DFT results

## Hf2TiN3 (P-3m1)
r²SCAN results
shear modulus: 175 GPa
Young's modulus (Y): 433 GPa

## tetragonal HgCdTe2(001) [zincblende (100)] on orthorhombic CaSc2O4(001)
r²SCAN+rVV10 with HSE06 band edges results
valence-band offset (film minus the substrate): 2.02 eV
conduction-band offset (film minus the substrate): -2.75 eV

## P63/mmc Cr2AlC(0001) on Pnma SrH2(001)
r²SCAN+rVV10 with HSE06 band edges results
remark: this method failed a lab check: a barrier's change between two metals on one substrate
Schottky barrier to the conduction band: 0.709 eV
Schottky barrier to the valence band: 3.50 eV

## Pmmn RuB2(110) on Pnma LaInO3(100)
r²SCAN+rVV10 results
remark: this method failed a lab check: work of separation
interface separation energy: 2.56 J/m^2

## P42/mnm ZnF2(100) on R-3c Al2O3(01-12)
r²SCAN+rVV10 results
interface separation energy: 2.07 J/m^2
shortest interatomic distance across the interface: 1.73 Å
interface dipole Δ: 1.46 eV

## In(101) on KCl(110) (rock salt structure)
r²SCAN+rVV10 with HSE06 band edges results
Schottky barrier to the conduction band: 2.44 eV

## tetragonal TiAlN2(001) [rock salt (100)] deposited on InSe(0001) [P-6m2]
r²SCAN+rVV10 with HSE06 band edges results
remark: this method failed a lab check: a barrier's change between two metals on one substrate
Schottky barrier to the conduction band: 0.161 eV
Schottky barrier to the valence band: 0.940 eV

## TaSi2 on InP(001)
r²SCAN with HSE06 band edges results
remark: this method failed a lab check: a barrier's change between two contacts on one III–V crystal; this method failed a lab check: a barrier's change between two nitrides or other such compounds on Si or Ge
Schottky barrier to the conduction band: 0.387 eV
Schottky barrier to the valence band: 0.949 eV